DFT results

DFT-HSE06 run on Sr2CuO2(CO3) in I4/m, No. 87, (001) surface, terminated by half a plane of O, with half a plane of O4C4, half a plane of O and Sr beneath, from the bulk band edges finished: ionization potential (IP) = 6.96 eV